| Formula | Functional | Result |
|---|---|---|
| film of SrF₂(110) on KZnF₃(110) | r2SCAN+rVV10 with HSE06 band edges | valence band step from KZnF₃ to SrF₂ -1.29 eV; conduction band step from KZnF₃ to SrF₂ 1.41 eV |
| SiGe(110) grown on LiF(100) | r2SCAN+rVV10 | interfacial work of separation 0.244 J/m²; shortest interatomic distance across the interface 1.73 Å; interface dipole potential 1.91 eV |